First-principles data

Compound & Symmetry & Method & Remark & Energy of formation [eV/atom] & measured \\
\hline
Si$_3$GeS$_4$Se$_4$ & P1 & GGA-PBEsol & - & -0.5 & - \\
BaTl$_2$Te$_4$ & Cccm & PET-OMat-S (machine-learned potential) & - & -0.6 & - \\
K2NaI2Br & Immm & PET-OMat-S (machine-learned potential) & - & -1.6 & - \\
Cu$_2$TaNbO$_6$ & C2/m & MACE-MPA-0 (machine-learned potential) & - & -2.1 & - \\
PbGe4O9 & C2 & MACE-MPA-0 (machine-learned potential) & - & -1.8 & - \\
ordered Si$_{0.125}$Ge$_{0.875}$ & I$\bar{4}$2m & r2SCAN+SOC & doubtful: it includes the strain energy of another functional's geometry & 0.0 & - \\
Al$_2$PNbO$_8$ & Cmmm & r²SCAN & - & -2.7 & - \\
YHgO$_6$I & P312 & GGA-PBEsol & - & -1.3 & - \\
CaMg2La & Fm-3m & vdW-DF-cx & doubtful: it includes the strain energy of another functional's geometry & -0.1 & - \\
LaGa$_3$Al & I4mm & r2SCAN+SOC & - & -0.5 & - \\
GaAl$_2$As$_3$ & Immm & rSCAN & doubtful: it includes the strain energy of another functional's geometry & -0.2 & - \\
B$_2$S$_3$ & Cmc2$_1$ & MACE-MPA-0 (machine-learned potential) & - & -0.3 & B2S3 (phase not stated): formation enthalpy -240.6 kJ/mol (298 K) \\
InAl$_4$As$_4$P & R3m & PET-MAD-S 1.6+D3(BJ) (machine-learned potential) & - & -0.6 & - \\
Ti3Si4C7 & R3m & r2SCAN+SOC & doubtful: it includes the strain energy of another functional's geometry & -0.3 & - \\
MgCd$_3$Rh$_4$Ge$_2$ & Cm & GGA-PBEsol & - & -0.3 & - \\
W$_3$Mo$_3$Al$_2$C$_4$ & P3m1 & LDA & doubtful: it includes the strain energy of another functional's geometry & 0.0 & - \\
AgAl3As2Te2 & P-4m2 & SCAN+rVV10 & - & -0.4 & - \\
TaRuAs & F$\bar{4}$3m & PET-MAD-S 1.6+D3(BJ) (machine-learned potential) & - & -0.5 & - \\
Ga$_6$AlN$_7$ & I$\bar{4}$m2 & LDA & doubtful: it includes the strain energy of another functional's geometry & -0.9 & - \\
CrPt$_2$Pd & P4/mmm & r2SCAN+rVV10 & - & -0.3 & - \\
Hf$_4$Ti$_4$BiAsSb$_2$ & Amm2 & GGA-PBEsol & - & -0.5 & - \\
Pt$_3$Au$_2$ & P$\bar{3}$m1 & mBEEF & - & 0.1 & - \\
PbBe$_7$S$_5$Se$_3$ & P3m1 & GAM & - & -0.3 & - \\
Na$_2$Li$_4$AcScP$_4$ & C2/m & vdW-DF-cx & doubtful: it includes the strain energy of another functional's geometry & -0.8 & - \\
TiCu$_7$ & Fm$\bar{3}$m & MS-B86bl & - & 0.1 & - \\
BaCu3In & I4mm & GGA-PBEsol & - & 0.0 & - \\
Na$_2$Cd$_2$SSe$_2$ & C2/m & optB88-vdW & - & -0.9 & - \\
MgPb$_4$Se$_2$S$_3$ & Imm2 & GGA-PBEsol & - & -0.7 & - \\
MgZn$_2$Te$_3$ & Imm2 & r²SCAN & - & -0.7 & - \\
S3 Se1 V1 W1 & P3m1 & r2SCAN+D3(BJ) & - & -1.0 & - \\
Ga$_6$N$_5$As & P31m & r²SCAN & - & -0.5 & - \\
PtSeBr$_2$ & P2$_1$/m & rVV10 & - & -0.5 & - \\